DFT results

1. CePtGa4 (Cmcm, orthorhombic): r²SCAN atomic volume 18.9 Å³/atom
2. A15 Mo3Pt: r²SCAN mass per unit volume 12.95 g/cm^3, E_hull (compound itself excluded from the hull) 67 meV/atom, atomisation energy per atom 5.73 eV per atom, DOS at the Fermi level 0.94 per eV per atom
3. zinc blende cadmium(II) telluride (F-43m, cubic): HSE06 total magnetic moment per atom 0.00 μB/atom
4. Cd3TeSe2 (Cc): r²SCAN+rVV10 atomic volume 30.3 Å³/atom
5. AgCd(110) slab (Pm-3m, cubic): r²SCAN work function φ 4.41 eV
6. ZrCrAs2 (P6_3mc, hexagonal): r²SCAN atomic volume 18.6 Å³/atom
7. aluminium monotelluride (AlTe) (P6_3/mmc, hexagonal): r²SCAN+rVV10 computed band gap 1.15 eV
8. monostrontium ruthenate (SrRuO3) (Pnma, orthorhombic): r²SCAN TD-DFT optical penetration depth δp at λ = 30.4 nm 13.1 nm, TD-DFT optical penetration depth δp at λ = 58.4 nm 8.3 nm, 30.4 nm reflectivity calculated with time-dependent DFT 2.51 %, 58.4 nm reflectivity calculated with time-dependent DFT 6.8 %
9. BiMoO4 (Cmcm, orthorhombic): Boltzmann equation in the hybrid HSE06 κC/(κP + κC) at 300 K (phonon BTE, HSE06) 21.48 %, mean ratio of phonon linewidth to phonon frequency at 300 K from the Boltzmann equation with HSE06 force constants 4.55 %
10. chalcopyrite AISe (I-42d, tetragonal): HSE06 with spin-orbit coupling where it matters, over all directions electron effective mass 0.11 m0
11. AgGa5Se4S4 (P-42m, tetragonal): DD-r²SCANH with spin-orbit coupling computed band gap 1.84 eV
12. ordered AgIn0.5Ga0.5S2 (I-42m, tetragonal): r²SCAN κph,a (300 K, r2SCAN BTE) 1.37 W m-1 K-1, lattice thermal conductivity along the b axis at 300 K (BTE, r2SCAN) 1.37 W m-1 K-1, lattice contribution to the c-axis thermal conductivity at 300 K from Boltzmann transport theory at the r2SCAN level 0.77 W m-1 K-1, r2SCAN BTE mean free path Λ50 at 50% thermal conductivity accumulation at 300 K 6.7 nm, direction-averaged phonon thermal conductivity of the isotopically pure crystal at 300 K from the Boltzmann transport equation with r2SCAN 1.18 W m-1 K-1, 4-phonon to total scattering rate ratio for heat-carrying modes (phonon BTE, r2SCAN, 300 K) 32.5 %
13. ordered AlSb0.5P0.5 (I-42d, tetragonal): DD-r²SCANH with spin-orbit coupling computed band gap 1.90 eV
14. ZnAl2GeN4 (Pmn2_1, orthorhombic), start: r²SCAN, carriers: holes: G₀W₀@r²SCAN, with spin-orbit coupling where it matters, at 300 K G0W0 hole density-of-states effective mass 3.56 m0
15. GdRu3B2(10-11) slab (P6/mmm, hexagonal): r²SCAN work function φ 4.03 eV
16. PbSb2O6-type CaSb2O6 (P-31m), temperature: 300, mass of: Sb, mass: 209.0: Boltzmann equation in r²SCAN, with Sb's mass set to 209 wave-like tunneling fraction of the lattice thermal conductivity at 300 K from the Boltzmann transport equation in r2SCAN with the mass of one element altered 1.37 %, 4-phonon to total scattering rate ratio τ_4ph⁻¹/τ_tot⁻¹ for heat-carrying modes with one element's mass rescaled (phonon BTE, r2SCAN, 300 K) 3.3 %, phonon mean free path at 50% cumulative lattice thermal conductivity at 300 K (BTE, r2SCAN, one element's mass changed) 48.1 nm, lattice thermal conductivity along the a axis at 300 K from the Boltzmann transport equation in r2SCAN with the atomic mass of one element changed 14.41 W m-1 K-1, κL along b at 300 K (r2SCAN, phonon BTE, modified mass for one element) 14.41 W m-1 K-1, lattice thermal conductivity along the c axis at 300 K (BTE, r2SCAN, one element's mass modified) 5.77 W m-1 K-1
17. Y2Sc2O (P4/mmm, tetragonal): linear response in r²SCAN λ 0.55
18. CsCl-type MgRh (Pm-3m): linear response in r²SCAN r2SCAN electron-phonon coupling constant λ including any spin-orbit correction 0.18
19. olivine-type CaYGaO4 (Pnma, orthorhombic): r²SCAN, quasi-harmonic to first order direction-averaged linear expansion coefficient αL(300 K) computed with the r2SCAN functional 6.3 ×10⁻⁶ K⁻¹, average linear thermal expansion coefficient from 300 to 1000 K calculated with r2SCAN 7.6 ×10⁻⁶ K⁻¹, average Grüneisen parameter at 300 K (r2SCAN) 1.02, constant-volume thermal pressure coefficient at 300 K from the r2SCAN functional 2.36 MPa/K
20. Hf8C4N3 (C2/m, monoclinic): r²SCAN width of the spectral range with hyperbolic behavior 0.00 eV, C* value in CIELAB colour space 11, color coordinate L* 74, colour coordinate a* -3, b* 11, smallest eigenvalue of the plasma frequency tensor 3.61 eV
21. Bi3Cu2Sb3O14(11-20) slab (R-3m, rhombohedral): r²SCAN surface energy per unit area 0.92 J/m2
22. chalcopyrite zinc tin diphosphide: HSEsol atomic volume 22.2 Å³/atom
23. CuIn4AlSe8 (P-42m, tetragonal): r²SCAN+rVV10 formation energy -0.69 eV per atom
24. ordered BeGeAs0.5P1.5 (C2, monoclinic), element: Be, hole: whole: r²SCAN, with a whole hole first-inflection energy of the beryllium K absorption edge with a full 1s core hole 113.3 eV, position of the first Be K-edge XANES peak (full core hole) 115.7 eV, σ_abs at the first Be K-edge XAS peak (FCH) 5.640 Mb, position of the beryllium K-edge absorption maximum in the full core-hole (FCH) approximation 115.7 eV
25. Co2GeAs(210) slab (P2_1/c, monoclinic), non-spin-polarized: r²SCAN work function φ 4.85 eV
26. Rb3In2Sb2 (Immm, orthorhombic): r²SCAN+rVV10 total magnetic moment per atom 0.00 μB/atom
27. Sc3SiTe2 (C2/m, monoclinic): r²SCAN smallest eigenvalue of the plasma frequency tensor 2.77 eV, plasma frequency anisotropy ωp,mid/ωp,max along the principal axes 0.99, fraction of incident solar radiation absorbed by a flat surface 60 %, light transmittance τv of a layer of thickness 10 nm under daylight illumination 38 %, Q_LSP (−ε′/ε″) at 633 nm 0.00, power reflection coefficient at 633 nm 41 %
28. antiperovskite Nd3InN (Pm-3m, cubic): r²SCAN bulk elastic modulus 81 GPa
29. LiGdTe2 (R-3m, rhombohedral): r²SCAN atomic volume 29.5 Å³/atom
30. AlHf3N2 (P63/mmc): r²SCAN bulk elastic modulus 193 GPa
31. TiNb5C4 (C2/m): r²SCAN modulus of rigidity 115 GPa, E 296 GPa
32. Ba3In (P63/m): PBEsol modulus of rigidity 9 GPa, E 21 GPa